{"formula": "Se₃TaTeW", "sg": "#156", "case": "neutral tungsten monovacancy, 24-atom cell", "xc": "PBE+D3(BJ)", "average outward relaxation of the first-neighbor shell around the defect [Å]": 0.017, "largest host-atom relaxation distance [Å]": 0.095}
{"formula": "SrSO3", "sg": "P21/m", "case": "(010) surface, 13.1 Å film", "xc": "r2SCAN", "calculated band gap [eV]": 4.46}
{"formula": "ordered In₀.₅Al₀.₅GaO₃", "sg": "#146", "xc": "HSE06", "remark": "doubtful: it includes the strain energy of another functional's geometry", "mixing energy relative to InAl₃O₆ and InGa₃O₆ in the R3 structure [meV/atom]": 1.975}
{"formula": "HfO₈Sn₃", "sg": "#10", "case": "indium on the tin site (site 2 of 2), 1 in 6", "xc": "PBEsol", "ΔE_sub [eV]": 2.31}